bare w-ZnO(10-10), Cl atom (bonded to 3 Zn of the surface) of the adsorbed product of the step MoO2Cl* → MoO2* + Cl* (earlier: MoO2Cl2 dissociates at its bond to Cl), surface coverage 0.75 nm⁻² / r2SCAN on r2SCAN+rVV10 geometries (remark: the product may have lower forms) / ground-state q$_{Bader}$(Cl): -0.62 e / net Bader charge of the core-ionized chlorine atom, core-hole charge included: 0.03 e / increase in the adsorbate's Bader electron population with the core hole (an overestimate of the charge transfer): 0.30
bare m-ZrO$_2$(-111) surface, Cl atom (in Cl3Hf; bonded to Hf, and to Zr of the surface; Cl-Hf 2.49 Å, Cl-surface Zr 2.81 Å) of the adsorbed product of the step HfCl4 → HfCl3* + Cl*, surface coverage 0.75 nm⁻² / r2SCAN on r2SCAN+rVV10 geometries (remark: the product may have lower forms) / ground-state q$_{Bader}$(Cl): -0.69 e / net Bader charge of the core-ionized chlorine atom, core-hole charge included: 0.04 e / increase in the adsorbate's Bader electron population with the core hole (an overestimate of the charge transfer): 0.21